Simulation summary

According to r²SCAN+rVV10, a free-standing (201) slab of antipolar orthorhombic (Pbca) HfO2 with 5 cation layers (pristine surface, indexed using lattice parameters 10.0, 5.2 and 5.0 Å) (remark: not checked against measurements; it may have no barrier to the lower form; only metastable) has a magnitude of the in-plane cation–anion polar displacement at the film center of 0.064 angstrom and an absolute value of the out-of-plane polar displacement u_OOP (cations relative to anions, slab centre) of 0.013 angstrom.